Simulation summary

Within PBE0-D3(BJ), the gas-phase reaction La(Me-amd)3 → La(Me-amd)2 + Me-amd (Me-amd: N,N'-dimethylacetamidinato) is found to have a La-N bond distance to the departing ligand in the reactant complex of 2.507 Å, a total Wiberg-Mayer bond order to the leaving ligand of 0.91, a sum of Bader atomic charges over the leaving ligand in the reactant of -0.73 e and a vertical bond dissociation energy, electronic energy only of 469 kJ mol⁻¹.
Within PBE0-D3(BJ), the gas-phase reaction LaCl3(py) → LaCl3 + pyridine (py: pyridine) is found to have a La-N bond distance to the departing ligand in the reactant complex of 2.583 Å, a total Wiberg-Mayer bond order to the leaving ligand of 0.40, a reciprocal of the compliance constant of the bond that breaks of 78 N/m, a sum of Bader atomic charges over the leaving ligand in the reactant of 0.09 e and a vertical bond dissociation energy, electronic energy only of 140 kJ mol⁻¹.
the gas-phase reaction LaCp2(hmds) → LaCp2 + hmds (hmds: bis(trimethylsilyl)amido) was studied in PBE0-D3(BJ), where its La-N bond distance to the departing ligand in the reactant complex equals 2.336 Å, its total Wiberg-Mayer bond order to the leaving ligand equals 0.76, its reciprocal of the compliance constant of the bond that breaks equals 138 N/m, its sum of Bader atomic charges over the leaving ligand in the reactant equals -0.70 e and its vertical bond dissociation energy, electronic energy only equals 486 kJ mol⁻¹.
Within PBE0-D3(BJ), the gas-phase reaction La(hmds)3 → La(hmds)2 + hmds (hmds: bis(trimethylsilyl)amido) is found to have a La-N bond distance to the departing ligand in the reactant complex of 2.337 Å, a total Wiberg-Mayer bond order to the leaving ligand of 0.77, a reciprocal of the compliance constant of the bond that breaks of 138 N/m, a sum of Bader atomic charges over the leaving ligand in the reactant of -0.70 e and a vertical bond dissociation energy, electronic energy only of 518 kJ mol⁻¹.